Computed values

crystal, system, method, remark, energy change on desorption of the etch product [eV]
bare (01-12) face of alpha-phase Fe2O3, "reaction Fe(OCH3)3* + 3 H* (on O) → Fe vacancy holding 3 H + Fe(OCH3)3(g) at a top Fe atom (originally bonded to 5 O), in-plane supercell area: 1.35 nm2", r2SCAN+rVV10, not checked against measurements, 3.93
fluorinated (-111)-oriented slab of monoclinic ZrO2 with 18.0 × 10¹⁴ fluorine atoms per cm², "reaction Zr(Me2amd)2* + 2 F* → Zr vacancy + ZrF2(Me2amd)2(g) (Me2amd = N,N'-dimethylacetamidinate) at a top Zr atom (originally bonded to 6 F; already out on the surface, 6.4 Å from its lattice site), on a reconstructed surface, cell area 1.33 nm²", rev-vdW-DF2//r2SCAN+rVV10, "not checked against measurements; includes a rearrangement of the surface; the last uptake includes an O atom's return to its site; the surface has many rebuilt forms, and lower ones may exist; the surface is metastable, as it has a lower form", 3.25
YF3(010) carrying one additional YF3 formula unit, "reaction Y(acac)* + 2 F* → YF2(acac)(g) at the added Y atom (originally bonded to 6 F), in-plane supercell area: 1.66 nm2", HSE06-D3(BJ)//r2SCAN+rVV10, not checked against measurements, 2.95
F-covered bixbyite Y2O3(111) with 3.1 F atoms per nm², "reaction Y(TMEDA)* + 3 F* → Y vacancy + YF3(TMEDA)(g) (TMEDA = tetramethylethylenediamine) at a top Y atom (originally bonded to 3 O and 3 F), in-plane supercell area: 1.94 nm2", HSE06-D3(BJ)//r2SCAN+rVV10, not checked against measurements, 7.47
GaF3(01-12) at its sixfold site, "reaction Ga(HCOO)* + 2 F* → Ga vacancy + GaF2(HCOO)(g) at a top Ga atom (originally bonded to 6 F), 2.01 nm² cell", HSE06-D3(BJ)//r2SCAN+rVV10, not checked against measurements; a state may be metastable, 4.73